DFT results

face-centered cubic elemental ruthenium was studied in DFT-r2SCAN, where its bulk modulus K equals 333 GPa. Measurements on Ru (phase not stated) find a bulk modulus of 314.7 GPa (single crystal, 73 K, Reuss value from single-crystal elastic constants).
hexagonal indium(II) sulfide (P6_3/mmc) was studied in MACE-MPA-0+D3(BJ) (machine-learned potential), where its bulk modulus K equals 38 GPa.